Relaxed structures from a DFT study of the reaction O-H* + (O)2InMe* → (O)3In* + CH4 (later ligand exchange; following O-H* + InMe3 → O-InMe2* + CH4 and then O-H* + O-InMe2* → (O)2InMe* + CH4; the grafted In is bonded to two O and one OH of the surface) on hydroxylated α-Al2O3(0001), with 15.3 bridging OH per nm²

They can include metastable forms, forms that only their symmetry keeps from distorting, and reference structures, such as a clean host or a free molecule. Many lattices were held, and may come from another functional. Learned potentials proposed many of the starting structures, and made any amorphous part.

A slab (49 Al, 1 C, 22 H, 1 In and 84 O atoms), relaxed in r2SCAN+rVV10 with the first 35 atoms held:
157
Lattice="12.5758 0 0 -6.2879 10.891 0 0 0 22.5" pbc="T T F"
Al 0.001 0 6
Al 8.085 1.556 6
Al 3.594 3.112 6
Al -0.897 4.668 6
Al 7.187 6.224 6
Al 2.696 7.78 6
Al -1.796 9.335 6
O 11.002 0.59 6.137
O 1.299 1.069 6.137
O 3.871 1.453 6.137
O 6.511 2.146 6.137
O 9.383 2.625 6.137
O -0.621 3.009 6.137
O 2.019 3.702 6.137
O 4.892 4.181 6.137
O 7.464 4.565 6.137
O -2.472 5.258 6.137
O 0.401 5.737 6.137
O 2.972 6.121 6.137
O 5.612 6.814 6.137
O -4.091 7.293 6.137
O -1.519 7.677 6.137
O 1.121 8.369 6.137
O 3.994 8.848 6.137
O 6.565 9.233 6.137
O -3.37 9.925 6.137
O -0.498 10.404 6.137
O 2.074 10.788 6.137
Al 5.39 1.038 7.002
Al 0.899 2.594 7.002
Al 8.984 4.149 7.002
Al 4.492 5.705 7.002
Al 0.001 7.261 7.002
Al -4.49 8.817 7.002
Al 3.594 10.373 7.002
Al 2.693 0.521 7.277
Al 10.782 2.075 7.281
Al 6.29 3.631 7.277
Al 1.795 5.188 7.282
Al -2.693 6.74 7.277
Al 5.389 8.3 7.279
Al 0.902 9.853 7.277
O 4.274 0.069 8.28
O 6.788 0.56 8.274
O 9.602 0.929 8.274
O -0.213 1.623 8.281
O 2.297 2.117 8.279
O 5.107 2.487 8.276
O 7.871 3.176 8.278
O 10.381 3.673 8.274
O 0.617 4.045 8.284
O 3.374 4.734 8.282
O 5.888 5.226 8.272
O 8.699 5.601 8.273
O -1.116 6.294 8.278
O 1.397 6.784 8.274
O 4.207 7.153 8.28
O 6.97 7.846 8.278
O -3.095 8.34 8.276
O -0.283 8.712 8.276
O 2.482 9.399 8.278
O 4.995 9.89 8.277
O -4.775 10.269 8.283
Al 8.096 1.551 9.148
Al 3.59 3.112 9.141
Al 7.187 6.218 9.139
Al -1.793 9.334 9.137
Al 12.572 0.003 9.162
Al -0.899 4.67 9.163
Al 2.692 7.775 9.158
Al 5.398 1.04 9.596
Al 0.885 2.611 9.621
Al 8.994 4.139 9.606
Al 4.477 5.714 9.608
Al -0.001 7.261 9.608
Al -4.5 8.817 9.597
Al 3.597 10.368 9.609
O 4.723 4.08 10.448
O 8.358 0.115 10.451
O 11.199 0.463 10.458
O 1.12 0.981 10.473
O 3.878 1.689 10.458
O 6.701 2.03 10.456
O 9.201 2.506 10.462
O -0.639 3.235 10.46
O 2.209 3.583 10.496
O 7.468 4.785 10.451
O -2.291 5.152 10.455
O 0.201 5.642 10.457
O 2.962 6.341 10.47
O 5.798 6.696 10.461
O 8.291 7.19 10.461
O -1.532 7.912 10.462
O 1.306 8.261 10.459
O 3.812 8.739 10.468
O 6.578 9.452 10.475
O -3.189 9.816 10.461
O -0.682 10.299 10.451
Al 2.702 0.527 11.322
Al 10.802 2.054 11.41
Al 6.313 3.621 11.369
Al 1.759 5.187 11.448
Al -2.702 6.737 11.356
Al 5.398 8.292 11.386
Al 0.908 9.846 11.375
Al 8.067 1.568 11.712
Al 3.63 3.184 11.694
Al -0.904 4.703 11.744
Al 7.151 6.213 11.702
Al 2.682 7.793 11.728
Al -1.804 9.365 11.697
Al -0.013 0.022 11.752
O 9.585 1.073 12.55
O 5.145 2.655 12.547
O 4.104 0.02 12.588
O 6.927 0.441 12.59
H 4.899 0.586 12.579
O -0.483 1.498 12.626
O 7.678 3.097 12.613
O 10.486 3.577 12.57
H 8.448 3.694 12.6
O 0.596 4.341 12.62
O 3.187 4.662 12.632
O 6.046 5.085 12.601
O 8.703 5.789 12.551
O -1.371 6.254 12.608
O 1.53 6.706 12.59
H -0.59 6.836 12.645
O 4.228 7.31 12.563
O 6.764 7.718 12.64
H 7.605 8.195 12.635
O -3.006 8.3 12.614
O -0.288 8.885 12.56
O 2.274 9.325 12.618
O 5.175 9.74 12.619
H 3.017 9.954 12.626
O -4.722 10.608 12.628
O 2.589 2.025 12.694
H 3.908 5.315 12.67
H -4.31 9.784 12.911
H 3.132 1.488 13.297
H 7.314 0.162 13.425
H 5.306 2.938 13.448
H 6.463 4.8 13.418
H -2.604 7.982 13.43
H 9.858 1.199 13.458
H 10.598 3.413 13.507
H 8.878 6.016 13.464
H 1.733 6.358 13.461
H 4.38 7.568 13.473
H -0.109 9.132 13.468
H 5.569 9.469 13.453
In 0.792 2.652 13.702
C 1.015 2.498 15.826
H 1.303 1.48 16.093
H 1.784 3.192 16.17
H 0.079 2.739 16.332

A slab (49 Al, 1 C, 22 H, 1 In and 84 O atoms), relaxed in r2SCAN+rVV10 with the first 35 atoms held:
157
Lattice="12.5758 0 0 -6.2879 10.891 0 0 0 22.5" pbc="T T F"
Al 0.001 0 6
Al 8.085 1.556 6
Al 3.594 3.112 6
Al -0.897 4.668 6
Al 7.187 6.224 6
Al 2.696 7.78 6
Al -1.796 9.335 6
O 11.002 0.59 6.137
O 1.299 1.069 6.137
O 3.871 1.453 6.137
O 6.511 2.146 6.137
O 9.383 2.625 6.137
O -0.621 3.009 6.137
O 2.019 3.702 6.137
O 4.892 4.181 6.137
O 7.464 4.565 6.137
O -2.472 5.258 6.137
O 0.401 5.737 6.137
O 2.972 6.121 6.137
O 5.612 6.814 6.137
O -4.091 7.293 6.137
O -1.519 7.677 6.137
O 1.121 8.369 6.137
O 3.994 8.848 6.137
O 6.565 9.233 6.137
O -3.37 9.925 6.137
O -0.498 10.404 6.137
O 2.074 10.788 6.137
Al 5.39 1.038 7.002
Al 0.899 2.594 7.002
Al 8.984 4.149 7.002
Al 4.492 5.705 7.002
Al 0.001 7.261 7.002
Al -4.49 8.817 7.002
Al 3.594 10.373 7.002
Al 2.692 0.521 7.278
Al 10.782 2.075 7.282
Al 6.289 3.629 7.276
Al 1.795 5.188 7.28
Al -2.692 6.74 7.276
Al 5.389 8.301 7.279
Al 0.902 9.854 7.277
O 4.273 0.067 8.28
O 6.788 0.559 8.275
O 9.6 0.933 8.278
O -0.214 1.623 8.279
O 2.296 2.116 8.275
O 5.105 2.486 8.276
O 7.87 3.177 8.281
O 10.379 3.674 8.276
O 0.618 4.046 8.279
O 3.375 4.736 8.279
O 5.889 5.223 8.274
O 8.698 5.6 8.279
O -1.117 6.294 8.278
O 1.4 6.788 8.274
O 4.21 7.155 8.279
O 6.973 7.843 8.281
O -3.096 8.337 8.28
O -0.283 8.713 8.276
O 2.483 9.404 8.281
O 4.996 9.891 8.277
O -4.775 10.265 8.282
Al 3.586 3.112 9.143
Al 7.184 6.216 9.137
Al -1.793 9.334 9.139
Al -0.003 0.004 9.163
Al 8.092 1.552 9.151
Al -0.895 4.669 9.162
Al 2.697 7.781 9.157
Al 5.39 1.039 9.598
Al 0.886 2.607 9.62
Al 8.994 4.14 9.604
Al 4.477 5.713 9.605
Al 0.008 7.266 9.605
Al -4.499 8.814 9.601
Al 3.6 10.374 9.612
O 4.71 4.075 10.444
O 0.211 5.648 10.446
O 8.366 0.126 10.462
O 11.192 0.467 10.46
O 1.121 0.972 10.461
O 3.867 1.684 10.459
O 6.697 2.028 10.454
O 9.196 2.526 10.481
O -0.632 3.239 10.454
O 2.21 3.586 10.482
O 7.466 4.773 10.465
O -2.292 5.148 10.464
O 2.969 6.35 10.465
O 5.804 6.693 10.457
O 8.3 7.178 10.476
O -1.525 7.914 10.458
O 1.31 8.27 10.46
O 3.817 8.742 10.467
O 6.578 9.444 10.474
O -3.19 9.811 10.466
O -0.683 10.301 10.454
Al 2.692 0.527 11.337
Al -2.679 6.735 11.344
Al 10.8 2.072 11.431
Al 6.272 3.605 11.361
Al 1.782 5.202 11.439
Al 5.403 8.288 11.39
Al 0.909 9.854 11.381
Al 12.559 0.022 11.747
Al 8.069 1.579 11.716
Al 3.594 3.176 11.702
Al -0.851 4.698 11.738
Al 7.156 6.197 11.693
Al 2.688 7.807 11.73
Al -1.807 9.366 11.698
O 5.109 2.639 12.538
O 4.088 0.012 12.592
O 6.929 0.447 12.594
H 4.875 0.59 12.591
O 9.574 1.124 12.596
O -0.47 1.499 12.593
O 7.599 3.079 12.639
O 0.648 4.351 12.597
O 3.202 4.677 12.62
O 6.021 5.089 12.577
H 3.941 5.31 12.642
O 8.711 5.713 12.592
O -1.358 6.248 12.592
O 1.537 6.719 12.585
H -0.583 6.837 12.642
O 4.232 7.318 12.565
O 6.783 7.694 12.646
H 7.612 8.19 12.63
O -2.996 8.266 12.615
O -0.29 8.89 12.565
O 2.277 9.337 12.621
O 5.181 9.733 12.613
O -4.73 10.594 12.625
O 2.536 2.032 12.697
O -1.939 3.567 12.674
H 8.219 3.816 12.67
H 3.016 9.971 12.654
H 9.847 4.103 12.813
H -4.32 9.775 12.919
H 3.064 1.517 13.328
H 7.335 0.171 13.421
H 5.309 2.877 13.443
H -2.567 7.969 13.426
H 9.803 1.469 13.462
H 6.33 4.843 13.451
H 8.825 6.091 13.468
H 1.745 6.36 13.45
H 4.374 7.588 13.473
H -0.113 9.15 13.47
H 5.555 9.491 13.464
In 0.691 2.69 13.729
C 1.011 2.557 15.836
H 1.539 1.631 16.07
H 1.61 3.404 16.171
H 0.059 2.562 16.369

A slab (49 Al, 1 C, 22 H, 1 In and 84 O atoms), relaxed in r2SCAN+rVV10 with the first 35 atoms held:
157
Lattice="12.5758 0 0 -6.2879 10.891 0 0 0 22.5" pbc="T T F"
Al 0.001 0 6
Al 8.085 1.556 6
Al 3.594 3.112 6
Al -0.897 4.668 6
Al 7.187 6.224 6
Al 2.696 7.78 6
Al -1.796 9.335 6
O 11.002 0.59 6.137
O 1.299 1.069 6.137
O 3.871 1.453 6.137
O 6.511 2.146 6.137
O 9.383 2.625 6.137
O -0.621 3.009 6.137
O 2.019 3.702 6.137
O 4.892 4.181 6.137
O 7.464 4.565 6.137
O -2.472 5.258 6.137
O 0.401 5.737 6.137
O 2.972 6.121 6.137
O 5.612 6.814 6.137
O -4.091 7.293 6.137
O -1.519 7.677 6.137
O 1.121 8.369 6.137
O 3.994 8.848 6.137
O 6.565 9.233 6.137
O -3.37 9.925 6.137
O -0.498 10.404 6.137
O 2.074 10.788 6.137
Al 5.39 1.038 7.002
Al 0.899 2.594 7.002
Al 8.984 4.149 7.002
Al 4.492 5.705 7.002
Al 0.001 7.261 7.002
Al -4.49 8.817 7.002
Al 3.594 10.373 7.002
Al 2.694 0.521 7.282
Al 10.781 2.074 7.282
Al 6.288 3.629 7.276
Al 1.797 5.187 7.281
Al -2.692 6.742 7.277
Al 5.39 8.3 7.279
Al 0.899 9.854 7.276
O 4.273 0.066 8.273
O 6.788 0.558 8.269
O 9.599 0.933 8.275
O -0.214 1.624 8.29
O 2.29 2.114 8.283
O 5.106 2.488 8.271
O 7.875 3.178 8.277
O 10.389 3.67 8.287
O 0.612 4.041 8.284
O 3.375 4.73 8.279
O 5.892 5.224 8.271
O 8.703 5.599 8.277
O -1.117 6.292 8.277
O 1.398 6.785 8.272
O 4.21 7.153 8.274
O 6.974 7.847 8.278
O -3.097 8.341 8.279
O -0.285 8.711 8.272
O 2.482 9.402 8.276
O 4.994 9.893 8.275
O -4.778 10.273 8.288
Al 8.087 1.55 9.146
Al 7.186 6.221 9.133
Al -1.797 9.342 9.141
Al 12.569 0.003 9.165
Al 3.591 3.104 9.157
Al -0.889 4.673 9.165
Al 2.696 7.777 9.151
Al 5.385 1.037 9.602
Al 0.898 2.593 9.615
Al 8.993 4.14 9.6
Al 4.478 5.704 9.599
Al 0.004 7.272 9.601
Al -4.489 8.83 9.608
Al 3.59 10.369 9.606
O 3.877 1.679 10.446
O 6.702 2.032 10.442
O 4.709 4.074 10.442
O 0.206 5.647 10.449
O 5.804 6.687 10.449
O -1.528 7.909 10.45
O 1.312 8.27 10.45
O -0.678 10.295 10.443
O 8.36 0.125 10.455
O 11.18 0.461 10.461
O 1.104 0.979 10.52
O 9.195 2.523 10.474
O -0.605 3.22 10.518
O 2.192 3.6 10.489
O 7.47 4.777 10.457
O -2.288 5.146 10.465
O 2.972 6.354 10.452
O 8.297 7.181 10.466
O 3.815 8.738 10.457
O 6.565 9.437 10.468
O -3.193 9.82 10.479
Al -2.692 6.746 11.343
Al 10.756 2.05 11.428
Al 6.277 3.617 11.357
Al 1.8 5.228 11.42
Al 5.395 8.263 11.377
Al 0.902 9.853 11.375
Al 2.729 0.554 11.464
Al 8.039 1.58 11.71
Al 3.62 3.143 11.727
Al -0.882 4.731 11.743
Al 7.159 6.2 11.691
Al 2.692 7.821 11.721
Al -1.804 9.353 11.691
Al 6.247 10.851 11.734
O 5.168 2.645 12.512
O 4.228 7.292 12.55
O 6.922 0.439 12.598
O 9.535 1.115 12.59
O 7.629 3.103 12.621
H 8.256 3.836 12.594
O 3.196 4.673 12.608
O 6.025 5.1 12.574
H 3.933 5.308 12.644
O 8.711 5.714 12.584
O -1.374 6.266 12.597
O 1.546 6.739 12.569
H -0.603 6.862 12.647
O 6.786 7.704 12.631
H 7.601 8.224 12.595
O -3.002 8.251 12.604
O -0.279 8.864 12.551
O 2.281 9.344 12.613
O 5.143 9.693 12.601
H 3.016 9.981 12.64
O -2.193 10.82 12.625
H 4.808 0.583 12.708
O -0.592 1.378 12.679
O 2.667 1.987 12.667
O -1.923 3.55 12.67
O 0.62 4.477 12.673
O -4.782 10.581 12.655
H 9.867 4.041 12.925
In 0.871 2.591 13.132
H -4.339 9.838 13.071
H 7.359 0.154 13.407
H 5.315 2.787 13.446
H 6.342 4.815 13.434
H 1.739 6.375 13.435
H -2.57 7.953 13.413
H -0.132 9.165 13.449
H 9.778 1.443 13.458
H 8.817 6.102 13.456
H 4.381 7.557 13.457
H 5.524 9.461 13.452
H 1.947 1.658 15.37
H 0.15 1.722 15.496
H 1.122 3.242 15.644
C 1.094 2.163 15.831
H 1.155 2.026 16.912

A slab (49 Al, 1 C, 22 H, 1 In and 84 O atoms), relaxed in r2SCAN+rVV10 with the first 35 atoms held:
157
Lattice="12.5758 0 0 -6.2879 10.891 0 0 0 22.5" pbc="T T F"
Al 0.001 0 6
Al 8.085 1.556 6
Al 3.594 3.112 6
Al -0.897 4.668 6
Al 7.187 6.224 6
Al 2.696 7.78 6
Al -1.796 9.335 6
O 11.002 0.59 6.137
O 1.299 1.069 6.137
O 3.871 1.453 6.137
O 6.511 2.146 6.137
O 9.383 2.625 6.137
O -0.621 3.009 6.137
O 2.019 3.702 6.137
O 4.892 4.181 6.137
O 7.464 4.565 6.137
O -2.472 5.258 6.137
O 0.401 5.737 6.137
O 2.972 6.121 6.137
O 5.612 6.814 6.137
O -4.091 7.293 6.137
O -1.519 7.677 6.137
O 1.121 8.369 6.137
O 3.994 8.848 6.137
O 6.565 9.233 6.137
O -3.37 9.925 6.137
O -0.498 10.404 6.137
O 2.074 10.788 6.137
Al 5.39 1.038 7.002
Al 0.899 2.594 7.002
Al 8.984 4.149 7.002
Al 4.492 5.705 7.002
Al 0.001 7.261 7.002
Al -4.49 8.817 7.002
Al 3.594 10.373 7.002
Al 2.694 0.521 7.282
Al 10.781 2.074 7.283
Al 6.288 3.629 7.276
Al 1.797 5.187 7.282
Al -2.692 6.742 7.277
Al 5.39 8.3 7.279
Al 0.899 9.855 7.277
O 4.273 0.066 8.273
O 6.788 0.558 8.269
O 9.599 0.933 8.275
O -0.215 1.624 8.29
O 2.29 2.114 8.283
O 5.106 2.488 8.27
O 7.875 3.178 8.277
O 10.389 3.67 8.287
O 0.612 4.041 8.284
O 3.375 4.73 8.279
O 5.892 5.224 8.271
O 8.703 5.599 8.277
O -1.117 6.292 8.277
O 1.398 6.785 8.272
O 4.21 7.153 8.274
O 6.974 7.847 8.278
O -3.097 8.341 8.279
O -0.285 8.711 8.272
O 2.482 9.402 8.276
O 4.994 9.893 8.275
O -4.778 10.273 8.288
Al 8.087 1.55 9.146
Al 7.186 6.221 9.134
Al -1.797 9.342 9.141
Al 12.569 0.004 9.165
Al 3.591 3.103 9.157
Al -0.889 4.673 9.165
Al 2.696 7.777 9.151
Al 5.385 1.037 9.602
Al 0.898 2.593 9.616
Al 8.993 4.14 9.6
Al 4.478 5.703 9.6
Al 0.004 7.271 9.601
Al -4.489 8.829 9.608
Al 3.59 10.369 9.606
O 3.877 1.679 10.445
O 6.702 2.032 10.442
O 4.71 4.074 10.442
O 0.206 5.646 10.449
O 5.804 6.687 10.449
O -0.678 10.295 10.443
O 8.36 0.125 10.455
O 11.18 0.461 10.461
O 1.104 0.978 10.52
O 9.196 2.523 10.474
O -0.606 3.22 10.518
O 2.192 3.6 10.489
O 7.47 4.777 10.458
O -2.289 5.146 10.466
O 2.972 6.354 10.452
O 8.297 7.181 10.466
O -1.528 7.909 10.45
O 1.312 8.27 10.45
O 3.816 8.737 10.457
O 6.566 9.436 10.468
O -3.192 9.821 10.478
Al -2.692 6.746 11.344
Al 10.757 2.049 11.428
Al 6.277 3.616 11.358
Al 1.799 5.228 11.419
Al 5.395 8.262 11.378
Al 0.902 9.853 11.376
Al 2.728 0.554 11.464
Al 8.04 1.58 11.711
Al 3.62 3.143 11.726
Al -0.883 4.731 11.743
Al 7.159 6.2 11.692
Al 2.693 7.821 11.721
Al -1.803 9.354 11.691
Al 6.249 10.85 11.734
O 5.168 2.644 12.511
O 4.228 7.293 12.55
O 6.923 0.439 12.599
O 9.537 1.114 12.59
O 7.631 3.103 12.621
H 8.256 3.837 12.592
O 3.196 4.672 12.609
O 6.025 5.099 12.574
H 3.932 5.308 12.647
O 8.711 5.715 12.584
O -1.374 6.266 12.597
O 1.545 6.739 12.568
H -0.603 6.862 12.647
O 6.785 7.704 12.631
H 7.601 8.223 12.596
O -3.002 8.251 12.604
O -0.279 8.865 12.551
O 2.281 9.344 12.613
O 5.143 9.693 12.6
H 3.016 9.982 12.64
O -2.193 10.821 12.624
H 4.808 0.584 12.707
O -0.59 1.378 12.679
O 2.665 1.988 12.667
O -1.921 3.549 12.672
O 0.619 4.477 12.672
O -4.78 10.581 12.655
H 9.868 4.035 12.934
In 0.87 2.592 13.136
H -4.336 9.835 13.065
H 7.359 0.154 13.408
H 5.315 2.785 13.445
H 6.341 4.815 13.434
H 1.736 6.376 13.434
H -2.569 7.954 13.413
H -0.133 9.167 13.449
H 9.782 1.439 13.458
H 8.817 6.102 13.457
H 4.381 7.555 13.458
H 5.521 9.461 13.452
H 1.964 1.697 15.36
H 0.171 1.76 15.55
H 1.144 3.282 15.65
C 1.126 2.204 15.846
H 1.229 2.075 16.925

A slab (49 Al, 18 H, 1 In and 84 O atoms), relaxed in r2SCAN+rVV10 with the first 35 atoms held:
152
Lattice="12.5758 0 0 -6.2879 10.891 0 0 0 22.5" pbc="T T F"
Al 0.001 0 6
Al 8.085 1.556 6
Al 3.594 3.112 6
Al -0.897 4.668 6
Al 7.187 6.224 6
Al 2.696 7.78 6
Al -1.796 9.335 6
O 11.002 0.59 6.137
O 1.299 1.069 6.137
O 3.871 1.453 6.137
O 6.511 2.146 6.137
O 9.383 2.625 6.137
O -0.621 3.009 6.137
O 2.019 3.702 6.137
O 4.892 4.181 6.137
O 7.464 4.565 6.137
O -2.472 5.258 6.137
O 0.401 5.737 6.137
O 2.972 6.121 6.137
O 5.612 6.814 6.137
O -4.091 7.293 6.137
O -1.519 7.677 6.137
O 1.121 8.369 6.137
O 3.994 8.848 6.137
O 6.565 9.233 6.137
O -3.37 9.925 6.137
O -0.498 10.404 6.137
O 2.074 10.788 6.137
Al 5.39 1.038 7.002
Al 0.899 2.594 7.002
Al 8.984 4.149 7.002
Al 4.492 5.705 7.002
Al 0.001 7.261 7.002
Al -4.49 8.817 7.002
Al 3.594 10.373 7.002
Al 2.696 0.519 7.282
Al 10.779 2.074 7.282
Al 6.289 3.63 7.277
Al 1.798 5.188 7.282
Al -2.693 6.743 7.276
Al 5.389 8.298 7.278
Al 0.899 9.854 7.276
O 4.275 0.069 8.271
O 6.79 0.56 8.269
O 9.601 0.931 8.274
O -0.213 1.622 8.294
O 2.291 2.116 8.292
O 5.108 2.488 8.272
O 7.876 3.178 8.275
O 10.393 3.668 8.288
O 0.612 4.038 8.291
O 3.369 4.724 8.29
O 5.888 5.225 8.272
O 8.703 5.599 8.272
O -1.116 6.292 8.272
O 1.397 6.781 8.271
O 4.207 7.15 8.275
O 6.969 7.852 8.276
O -3.097 8.345 8.271
O -0.283 8.712 8.27
O 2.482 9.399 8.275
O 4.991 9.892 8.275
O -4.78 10.28 8.291
Al 8.089 1.553 9.146
Al 7.188 6.224 9.14
Al -1.796 9.34 9.14
Al 3.603 3.1 9.164
Al -0.894 4.681 9.163
Al 2.694 7.773 9.151
Al 6.275 10.887 9.165
Al 5.396 1.035 9.602
Al 0.895 2.593 9.597
Al 8.988 4.144 9.603
Al 4.481 5.702 9.608
Al 0 7.271 9.601
Al -4.49 8.83 9.607
Al 3.582 10.364 9.603
O 8.352 0.119 10.447
O 3.886 1.675 10.45
O 6.703 2.039 10.445
O 7.471 4.793 10.447
O 0.199 5.644 10.449
O 8.291 7.191 10.447
O -1.528 7.903 10.44
O 1.313 8.263 10.447
O -0.676 10.291 10.442
O 11.18 0.461 10.462
O 1.105 0.998 10.547
O 9.195 2.512 10.46
O -0.603 3.207 10.535
O 2.169 3.579 10.535
O 4.712 4.072 10.454
O -2.287 5.147 10.457
O 2.966 6.347 10.456
O 5.8 6.693 10.453
O 3.813 8.736 10.456
O 6.564 9.457 10.467
O -3.182 9.821 10.459
Al 2.755 0.514 11.445
Al 10.738 2.034 11.413
Al 6.318 3.644 11.374
Al 1.782 5.238 11.429
Al -2.713 6.757 11.362
Al 5.392 8.268 11.378
Al 0.9 9.845 11.372
Al 8.024 1.573 11.713
Al 3.657 3.124 11.741
Al -0.938 4.75 11.744
Al 7.167 6.239 11.709
Al 2.693 7.818 11.722
Al -1.801 9.33 11.695
Al 6.228 10.856 11.746
O 5.209 2.659 12.526
O 8.705 5.768 12.55
O 4.226 7.287 12.546
O -0.266 8.852 12.542
O 6.913 0.43 12.598
O 9.534 1.073 12.555
O 7.687 3.114 12.608
O -2.055 3.561 12.584
H 8.458 3.709 12.603
O 3.175 4.645 12.615
O 6.047 5.116 12.593
O -1.38 6.271 12.609
O 1.549 6.736 12.575
H -0.61 6.867 12.648
O 6.776 7.757 12.615
O -2.981 8.241 12.576
H 7.543 8.357 12.624
O 2.279 9.34 12.611
O 5.118 9.704 12.604
H 3.017 9.973 12.62
O -4.773 10.479 12.587
O -2.18 10.8 12.627
H 4.828 0.555 12.708
O -0.614 1.379 12.725
O 2.72 1.93 12.698
O 0.559 4.509 12.699
H 3.904 5.288 12.679
In 0.91 2.604 12.848
H 7.336 0.139 13.412
H 6.434 4.811 13.417
H 8.868 6.055 13.449
H 1.726 6.386 13.45
H -2.591 7.949 13.405
H -0.12 9.132 13.446
H 5.504 9.426 13.439
H 9.789 1.239 13.462
H 5.344 2.799 13.462
H -1.914 3.409 13.52
H 4.393 7.522 13.459
H -4.474 10.566 13.492

A slab (49 Al, 18 H, 1 In and 84 O atoms), relaxed in r2SCAN+rVV10 with the first 35 atoms held:
152
Lattice="12.5758 0 0 -6.2879 10.891 0 0 0 22.5" pbc="T T F"
Al 0.001 0 6
Al 8.085 1.556 6
Al 3.594 3.112 6
Al -0.897 4.668 6
Al 7.187 6.224 6
Al 2.696 7.78 6
Al -1.796 9.335 6
O 11.002 0.59 6.137
O 1.299 1.069 6.137
O 3.871 1.453 6.137
O 6.511 2.146 6.137
O 9.383 2.625 6.137
O -0.621 3.009 6.137
O 2.019 3.702 6.137
O 4.892 4.181 6.137
O 7.464 4.565 6.137
O -2.472 5.258 6.137
O 0.401 5.737 6.137
O 2.972 6.121 6.137
O 5.612 6.814 6.137
O -4.091 7.293 6.137
O -1.519 7.677 6.137
O 1.121 8.369 6.137
O 3.994 8.848 6.137
O 6.565 9.233 6.137
O -3.37 9.925 6.137
O -0.498 10.404 6.137
O 2.074 10.788 6.137
Al 5.39 1.038 7.002
Al 0.899 2.594 7.002
Al 8.984 4.149 7.002
Al 4.492 5.705 7.002
Al 0.001 7.261 7.002
Al -4.49 8.817 7.002
Al 3.594 10.373 7.002
Al 2.696 0.522 7.281
Al 10.78 2.075 7.28
Al 6.288 3.63 7.277
Al 1.798 5.188 7.283
Al -2.694 6.742 7.277
Al 5.389 8.297 7.278
Al 0.9 9.853 7.276
O 4.274 0.066 8.271
O 6.789 0.555 8.269
O 9.604 0.928 8.271
O -0.213 1.624 8.291
O 2.291 2.119 8.288
O 5.109 2.487 8.27
O 7.878 3.176 8.273
O 10.393 3.671 8.283
O 0.612 4.043 8.289
O 3.369 4.727 8.287
O 5.888 5.225 8.269
O 8.702 5.6 8.274
O -1.117 6.296 8.278
O 1.395 6.783 8.273
O 4.207 7.152 8.275
O 6.971 7.849 8.277
O -3.097 8.344 8.278
O -0.286 8.712 8.276
O 2.483 9.398 8.275
O 4.994 9.89 8.276
O -4.778 10.278 8.292
Al 8.093 1.548 9.14
Al 7.185 6.221 9.142
Al -1.798 9.343 9.141
Al 12.566 0 9.162
Al 3.601 3.104 9.169
Al -0.894 4.68 9.164
Al 2.693 7.773 9.153
Al 5.398 1.038 9.599
Al 0.898 2.604 9.6
Al 8.988 4.139 9.6
Al 4.477 5.7 9.609
Al -0.001 7.273 9.606
Al -4.492 8.825 9.603
Al 3.589 10.361 9.603
O 8.359 0.116 10.444
O 3.885 1.677 10.433
O 6.714 2.029 10.439
O 9.215 2.505 10.447
O 4.712 4.072 10.447
O 7.468 4.784 10.442
O 11.193 0.454 10.458
O 1.106 0.999 10.531
O -0.605 3.217 10.522
O 2.174 3.583 10.53
O -2.289 5.148 10.456
O 0.196 5.648 10.457
O 2.963 6.351 10.455
O 5.798 6.687 10.454
O 8.284 7.191 10.458
O -1.537 7.909 10.459
O 1.307 8.27 10.453
O 3.814 8.736 10.461
O 6.571 9.443 10.472
O -3.188 9.825 10.472
O -0.687 10.295 10.452
Al -2.723 6.749 11.349
Al 2.74 0.554 11.406
Al 10.766 2.033 11.403
Al 6.318 3.617 11.383
Al 1.787 5.23 11.429
Al 5.394 8.26 11.382
Al 0.9 9.858 11.38
Al 8.065 1.578 11.699
Al -0.935 4.751 11.746
Al 7.142 6.186 11.714
Al 2.688 7.82 11.725
Al -1.797 9.346 11.697
Al 6.255 10.844 11.743
Al 3.69 3.135 11.759
O 9.566 1.062 12.544
O 8.706 5.778 12.535
O 6.926 0.463 12.578
O 5.226 2.709 12.578
O 7.726 3.115 12.58
O -2.05 3.561 12.58
H 8.492 3.71 12.562
O 3.172 4.654 12.61
O 6.016 5.079 12.571
O -1.395 6.287 12.608
O 1.542 6.736 12.575
H -0.617 6.873 12.647
O 4.221 7.292 12.551
O 6.758 7.697 12.641
H 7.608 8.156 12.649
O -3.021 8.288 12.615
O -0.278 8.868 12.561
O 2.271 9.343 12.614
O 5.148 9.696 12.609
H 3.004 9.984 12.628
O -4.757 10.57 12.647
O -2.143 10.865 12.567
O -0.583 1.385 12.701
H 5.382 1.756 12.674
O 2.733 1.943 12.684
O 0.557 4.5 12.704
H 3.904 5.291 12.69
In 0.932 2.602 12.939
H -4.354 9.722 12.861
H 7.288 0.22 13.434
H 6.262 4.693 13.416
H 1.729 6.383 13.447
H -2.625 7.931 13.418
H 3.804 0.113 13.451
H 9.817 1.23 13.452
H -1.925 3.406 13.517
H 8.875 5.949 13.461
H 4.386 7.529 13.464
H -0.098 9.148 13.458
H 5.532 9.442 13.452
